According to rev-vdW-DF2, Mg2SbSeI5 (Cm) has a net spin moment of 0.00 Bohr magnetons per atom.

According to r²SCAN, Mn4 N3 (P4/mmm) has a net spin moment of 0.08 Bohr magnetons per atom.

According to r²SCAN, Fe1 S1 Se1 (Pmn21) has a net spin moment of 0.00 Bohr magnetons per atom.

At the r2SCAN+rVV10 level, Ag1 Ba1 Br1 O2 (Fmmm) shows a net spin moment of 0.00 Bohr magnetons per atom.

According to r²SCAN, Cs1 O4 Sr1 Ta1 (P4/nmm) has a net spin moment of 0.00 Bohr magnetons per atom.

At the r2SCAN+rVV10 level, I1 Pu1 S1 (Pmmn) (remark: the magnetic order is undecided) shows a net spin moment of 1.67 Bohr magnetons per atom.

According to r2SCAN+U, Mn1 Ni1 O6 Tl2 (R3) has a net spin moment of 0.50 Bohr magnetons per atom.

At the r²SCAN level, Cu1 F4 K1 (P21/m) shows a net spin moment of 0.00 Bohr magnetons per atom.

According to r²SCAN, Hf2GeO6 (P2/c) has a net spin moment of 0.00 Bohr magnetons per atom.

According to r²SCAN, Ag2F3 (Pnma) has a net spin moment of 0.00 Bohr magnetons per atom.

According to PBE, GaZr4Se4S4 (F-43m) has a net spin moment of 0.00 Bohr magnetons per atom.

At the r2SCAN+rVV10 level, Be1 In2 Te4 (I-4) shows a net spin moment of 0.00 Bohr magnetons per atom.

At the PBE level, Ar1 F6 Na1 P1 (F-43m) shows a net spin moment of 0.00 Bohr magnetons per atom.

According to r²SCAN, Au2 Cl4 F2 Hf1 (Fmmm) has a net spin moment of 0.00 Bohr magnetons per atom.

At the r²SCAN level, I3 La1 (Pmmn) shows a net spin moment of 0.00 Bohr magnetons per atom.

According to r²SCAN, rutile-type PdF2 (P42/mnm) has a net spin moment of 0.00 Bohr magnetons per atom.

At the PBE level, HoPd2Ge2 (I4/mmm) (remark: 4f moments left out) shows a net spin moment of 0.00 Bohr magnetons per atom.

According to r2SCAN+U+rVV10, Cl6 Tc1 V1 (P-1) has a net spin moment of 0.00 Bohr magnetons per atom.

In experiments on Mn3O4 (I41/amd), the saturation moment per atom is 0.267 μB (in a field of 10 kOe). At the r2SCAN+U level, hausmannite (Mn3O4) shows a net spin moment of 0.00 Bohr magnetons per atom.

According to PBEsol, C4 Ti1 V4 (I4/m) has a net spin moment of 0.00 Bohr magnetons per atom.

According to r2SCAN+U, Cr1 Mo1 O6 Sr2 (P21/c) has a net spin moment of 0.20 Bohr magnetons per atom.

According to PBEsol, Ge1 Ni1 U1 (Pnma) has a net spin moment of 0.00 Bohr magnetons per atom.

At the r2SCAN+U level, tetragonal spinel ZnMn2O4 shows a net spin moment of 0.00 Bohr magnetons per atom.

At the r²SCAN level, Ac2 Ba1 Ge2 O8 (R-3m) shows a net spin moment of 0.00 Bohr magnetons per atom.